Calculated properties

formula	space group	case	functional	valence band maximum below the vacuum level [eV]
Sn3Se2Te	P-3m1	(11-20) surface plane, 4.4 Å thick film	revTPSS	4.75